DFT results

We ran MACE-MPA-0 (machine-learned potential) on tetragonal Li2MnCoP2 (P-4m2, #115) and found that its B0 is 71 GPa.
When orthorhombic NiZnSn8 (C222, #21) (under biaxial strain of -0.75% in the (100) plane) is calculated with PBE, the calculated band-gap energy is 0.0 eV.
We ran rev-vdW-DF2 on monoclinic MgGeTe3 (Pm, #6) (under biaxial strain of +2.4% in the (001) plane) and found that its energy relative to the unstrained structure is 5.076 meV atom⁻¹ and its direction-averaged in-plane stress σip (positive for tension) is 1.092 GPa.
When Hf4Nb2CN5 (P-3m1) is calculated with PW91, the average volume per atom is 12 Å3/atom.